- hexagonal TlAu2Sb (space group P-6m2): r2SCAN K_0 77 GPa
- rhombohedral VFeO3 (space group R3c): r2SCAN+U K_0 219 GPa
- Ru3OsGa4Al4 (space group P4mm): r2SCAN K_0 188 GPa
- orthorhombic Pd3MgLi5GeSb2 (space group Imm2): r2SCAN+rVV10 K_0 80 GPa
- tetragonal Rh2Mo5Ti3 (space group P4/mmm): r2SCAN K_0 226 GPa
- cubic Ni3CoH8 (space group Pm-3m): r2SCAN K_0 180 GPa
- CsAcSiO4 (space group P212121): r2SCAN K_0 64 GPa
- tetragonal ZnAgPSe4 (space group I-4): r2SCAN+rVV10 K_0 36 GPa
- orthorhombic TiSmN2 (space group Pmmn): r2SCAN K_0 188 GPa
- tetragonal In3AuPd2Ti3Li2 (space group I-4m2): r2SCAN K_0 115 GPa
- tetragonal MoAl5GaBa4O16 (space group I-4m2): PBEsol K_0 91 GPa
- tetragonal Ta2SnO6 (space group P4): r2SCAN K_0 138 GPa